First-principles data

| formula | symmetry | case | method | V/N [Å^3/atom] |
|---|---|---|---|---|
| ordered Cd$_{0.5}$Zn$_{0.5}$Te | P-4m2 | uniaxial strain ∥ [100]: -1.5% | MACE-MPA-0 (machine-learned potential) | 33.0 |